{"compound": "diamond cubic Si", "space_group": "Fd-3m", "system": "Pt on Si's site next to interstitial H, charge 0, spin 1/2, about Cs symmetry, nucleus: Si with 4 Si at 2.35 to 2.36 Å, 3.95 Å from the atom with the most spin, mean of 2 alike", "method": "hybrid DFT (HSE06)", "remark": "the isotropic part lacks core polarization", "Fermi-contact hyperfine coupling a for silicon-29 [MHz]": -15.9, "anisotropic ²⁹Si hyperfine constant b (A∥ = a + 2b) [MHz]": -3.02}